DFT results

With r2SCAN+SOC, we obtain for the (001) face of Ta2Al (I41/amd) (t_film = 6.5 Å) a surface energy γ of 2.23 J/m². With DFT-r2SCAN, we obtain for the (11-20) surface of Sc4PtNi3 (R-3m) (8.9 Å film) a surface energy γ of 1.37 J/m². With DFT-PBEsol, we obtain for the (100) face of PdZn3 (I4/mmm) (t_film = 5.7 Å) a surface energy γ of 1.39 J/m². With DFT-PBEsol, we obtain for the (11-20) face of TiVC2 (P63/mmc) (t_film = 6.0 Å) a surface energy γ of 3.38 J/m². With DFT-HSE06, we obtain for the (110) face of RhCo2Ni (P4mm) (t_film = 5.4 Å) (remark: doubtful: it includes the strain energy of another functional's geometry) a surface energy γ of 1.52 J/m². Calculations on the (110) face of Pt2Pd3Cu (P4/mmm) (t_film = 7.8 Å) with r2SCAN+SOC (remark: doubtful: it includes the strain energy of another functional's geometry) yield a surface energy γ of 1.84 J/m². Calculations on the (100) face of BaCuAs (I41md) (t_film = 6.6 Å) with r2SCAN+D3(BJ)+SOC (remark: doubtful: it includes the strain energy of another functional's geometry) yield a surface energy γ of 1.12 J/m². Calculations on the (10-10) face of TaNiSi (P-62m) (t_film = 21.2 Å) with BEEF-vdW (remark: doubtful: it includes the strain energy of another functional's geometry) yield a surface energy γ of 2.83 J/m². Calculations on the (110) face of Ti3Pt5 (P4/mmm) (t_film = 7.0 Å) with DFT-HSE06 (remark: doubtful: it includes the strain energy of another functional's geometry) yield a surface energy γ of 1.63 J/m². Calculations on the (010) face of double perovskite La2ZnTiO6 (t_film = 11.2 Å) with DFT-HSE06 yield a surface energy γ of 1.02 J/m². Calculations on the (010) face of Sc3CoCu2 (Cmmm) (t_film = 6.7 Å) with DFT-HSE06 (remark: doubtful: it includes the strain energy of another functional's geometry) yield a surface energy γ of 1.26 J/m². With MACE-MPA-0 (machine-learned potential), we obtain for the (110) face of AgInSn2 (P4/mmm) (t_film = 9.3 Å) a surface energy γ of 0.37 J/m². Calculations on the (110) surface of IrNiCu4 (P4/mmm) (9.2 Å film) with SevenNet-l3i5 (machine-learned potential) yield a surface energy γ of 1.91 J/m². With AM05, we obtain for the (10-10) face of La3In2Ge (P-3m1) (t_film = 9.3 Å) (remark: doubtful: it includes the strain energy of another functional's geometry) a surface energy γ of 0.97 J/m². Calculations on the (11-20) face of Co4Pd2Ni (R3m) (t_film = 5.1 Å) with DFT-PBEsol yield a surface energy γ of 2.22 J/m². Calculations on the (110) face of MgPtAgGa (F-43m) (t_film = 6.7 Å) with r2SCAN+SOC (remark: doubtful: it includes the strain energy of another functional's geometry) yield a surface energy γ of 0.93 J/m².